Formula  Space group  System  Theory  CBM depth below vacuum [eV]  experiment
beta-Ge3N4  -  (0001) surface, 7.8 Å film  HSE06@PBE  5.03  -
NaZnAs  P4/nmm  (100) surface, 8.2 Å film  DFT-PBEsol  3.25  -
GaAs  -  (110) surface, 6.1 Å film  DFT-PBEsol  4.74  electron affinity = 4.07 eV (single crystal, (110) face, photoelectric threshold minus gap)
ScAlN2  I41/amd  (001) surface, 4.2 Å film  DFT-PBE  2.35  -